First-principles data

Q: What does HSE give for MgZnPt3Si [R3m]?
A: The average volume per atom is 15.7 Å3/atom.

Task: estimate the optB88-vdW result for Nb2Mo3Se10 [Cm, No. 8] ((001)-plane biaxial strain: -2.4%).
Answer: density of states within about 0.4 eV of the Fermi energy 0.314 states/eV per atom

Q: What does HSE give for TiNiGe [P-6m2, No. 187]?
A: The average volume per atom is 13.6 Å3/atom.

Task: estimate the r²SCAN result for ordered Mg0.5Zn0.5CuO2 [Pmm2, No. 25] (ordered Pmm2 structure with 33% unlike-atom pairs).
Answer: lattice constant a 3.676 angstrom, b-axis length 4.067 angstrom, c-axis lattice parameter 5.833 angstrom, calculated density 5.346 g/cm³ and average nearest-neighbor distance ⟨d_NN⟩ 2.012 angstrom